First-principles data

La₃Pt₇Au₂ intermetallic (R3̄m) / r²SCAN / resistivity × MFP, worst axis: 26.7 ×10⁻¹⁶ Ω m²
Al₂Cu₂SeS₃ (C2) / r²SCAN / C11: 134 GPa / C12: 69.4 GPa / C13: 51.7 GPa / C22: 113 GPa / C23: 66.8 GPa / C33: 132 GPa